Simulation summary

At the r²SCAN level, orthorhombic Ca8In2SiN4 in Ibam shows a field gradient Vzz (N) of 0.50 ×10²¹ V/m², a field gradient's asymmetry (N) of 0.50, a quadrupole coupling size (N) of 0.246 MHz and a highest NQR line (N) of 0.215 MHz.

At the r²SCAN level, monoclinic Hf2TiNi2Pd2As4 in Pm shows a field gradient Vzz (Ti) of -1.50 ×10²¹ V/m², a field gradient's asymmetry (Ti) of 0.77, a quadrupole coupling size (Ti) of 8.95 MHz and a highest NQR line (Ti) of 1.80 MHz.

According to r²SCAN, monoclinic ScZr4Ru in C2/m has a field gradient Vzz (Sc) of 1.37 ×10²¹ V/m², a field gradient's asymmetry (Sc) of 0.89, a quadrupole coupling size (Sc) of 7.27 MHz, a highest NQR line (Sc) of 1.43 MHz, a field gradient Vzz (Ru) of 7.76 ×10²¹ V/m² and a field gradient's asymmetry (Ru) of 0.19.

At the r²SCAN level, CdMo6S8 in R-3 shows a field gradient Vzz (Cd) of -22.5 ×10²¹ V/m², a field gradient's asymmetry (Cd) of 0.00, a field gradient Vzz (Mo) of 2.21 ×10²¹ V/m², a field gradient's asymmetry (Mo) of 0.33, a quadrupole coupling size (Mo) of 1.17 MHz and a highest NQR line (Mo) of 0.345 MHz.

According to r2SCAN+rVV10, monoclinic Rb3K2TlBr6 in C2/m has a field gradient Vzz (K) of 0.28 ×10²¹ V/m², a field gradient's asymmetry (K) of 0.02, a quadrupole coupling size (K) of 0.408 MHz, a highest NQR line (K) of 0.204 MHz, a field gradient Vzz (Tl) of 1.35 ×10²¹ V/m² and a field gradient's asymmetry (Tl) of 0.54.

According to r²SCAN, tetragonal NiPt4Cu in P4/mmm has a field gradient Vzz (Ni) of 3.43 ×10²¹ V/m², a field gradient's asymmetry (Ni) of 0.00, a quadrupole coupling size (Ni) of 13.4 MHz, a highest NQR line (Ni) of 6.72 MHz, a field gradient Vzz (Cu) of -0.95 ×10²¹ V/m² and a field gradient's asymmetry (Cu) of 0.00.

At the r2SCAN+U level, Zn2CoF6 in C2/c shows a field gradient Vzz (Zn) of 3.98 ×10²¹ V/m², a field gradient's asymmetry (Zn) of 0.50, a quadrupole coupling size (Zn) of 11.7 MHz, a highest NQR line (Zn) of 3.37 MHz, a field gradient Vzz (Co) of -8.56 ×10²¹ V/m² and a field gradient's asymmetry (Co) of 0.54.

At the r²SCAN level, orthorhombic Ag2SO4 in Fddd shows a field gradient Vzz (Ag) of -7.06 ×10²¹ V/m², a field gradient's asymmetry (Ag) of 0.09, a field gradient Vzz (S) of -0.091 ×10²¹ V/m², a field gradient's asymmetry (S) of 0.91, a quadrupole coupling size (S) of 0.152 MHz and a highest NQR line (S) of 0.086 MHz.

At the r²SCAN level, monoclinic Sn(SeO3)2 in P21/c shows a field gradient Vzz (Sn) of -3.18 ×10²¹ V/m², a field gradient's asymmetry (Sn) of 0.59, a field gradient Vzz (Se) of -35.8 ×10²¹ V/m² and a field gradient's asymmetry (Se) of 0.10.

At the r²SCAN level, Zn4GaAl4 in I4/mmm shows a field gradient Vzz (Zn) of 0.64 ×10²¹ V/m², a field gradient's asymmetry (Zn) of 0.72, a quadrupole coupling size (Zn) of 1.88 MHz, a highest NQR line (Zn) of 0.523 MHz, a field gradient Vzz (Ga) of -2.35 ×10²¹ V/m² and a field gradient's asymmetry (Ga) of 0.00.

According to r²SCAN, trigonal SrBiNbO6 in P-31c has a field gradient Vzz (O) of 7.31 ×10²¹ V/m², a field gradient's asymmetry (O) of 0.31, a quadrupole coupling size (O) of 4.52 MHz and a highest NQR line (O) of 1.33 MHz.

According to r2SCAN+U+rVV10, triclinic BaMnSn2F8 in P-1 has a field gradient Vzz (Ba) of -7.09 ×10²¹ V/m², a field gradient's asymmetry (Ba) of 0.48, a quadrupole coupling size (Ba) of 40.5 MHz, a highest NQR line (Ba) of 21.0 MHz, a field gradient Vzz (Mn) of 7.85 ×10²¹ V/m² and a field gradient's asymmetry (Mn) of 0.24.